Calculated properties

C15 HfCo2 by PBE → m_spin(Hf) 0.12 μ_B, m_spin(Co) 0.76 μ_B